r²SCAN gives Th7Pt3 (space group P63mc) a shear modulus of 27.5 GPa, a Young's modulus of 74.4 GPa, a Poisson ratio of 0.35, a density of 13 g/cm³, a hydrostatic bulk modulus of 82.8 GPa and a universal anisotropy index of 0.01.

r²SCAN predicts that hexagonal In3PdPt2Sc3 (space group P-62m, No. 189) has a shear modulus of 41.9 GPa, a Young's modulus of 112 GPa, a Poisson ratio of 0.34, a density of 9.34 g/cm³, a hydrostatic bulk modulus of 112 GPa and a universal anisotropy index of 0.76.

r²SCAN predicts that Y3Mg3IrCuAu (space group P-6) has a shear modulus of 24.3 GPa, a Young's modulus of 65.8 GPa, a Poisson ratio of 0.35, a density of 6.80 g/cm³, a hydrostatic bulk modulus of 74.7 GPa and a universal anisotropy index of 0.62.

r²SCAN gives tetragonal Cu2Pd (space group I4/mmm, No. 139) a shear modulus of 44.4 GPa, a Young's modulus of 123 GPa, a Poisson ratio of 0.38, a density of 10.2 g/cm³, a hydrostatic bulk modulus of 170 GPa and a universal anisotropy index of 11.

r²SCAN gives NbMnFeGe (space group F-43m) a shear modulus of 73.4 GPa, a Young's modulus of 189 GPa, a Poisson ratio of 0.28, a density of 8.40 g/cm³, a hydrostatic bulk modulus of 146 GPa and a universal anisotropy index of 0.68.

r²SCAN predicts that tetragonal FeGe2LaMn (space group I-4m2, No. 119) has a shear modulus of 59.0 GPa, a Young's modulus of 144 GPa, a Poisson ratio of 0.22, a density of 6.93 g/cm³, a hydrostatic bulk modulus of 86.0 GPa and a universal anisotropy index of 0.25.

r²SCAN gives tetragonal Fe2V (space group I4/mmm, No. 139) a shear modulus of 96.1 GPa, a Young's modulus of 240 GPa, a Poisson ratio of 0.25, a density of 7.33 g/cm³, a hydrostatic bulk modulus of 158 GPa and a universal anisotropy index of 0.07.

r²SCAN gives monoclinic Rb3NpO4(OH)2·3H2O (space group C2/c, No. 15) a shear modulus of 11.3 GPa, a Young's modulus of 29.9 GPa, a Poisson ratio of 0.32, a density of 4.08 g/cm³, a hydrostatic bulk modulus of 26.8 GPa and a universal anisotropy index of 0.74.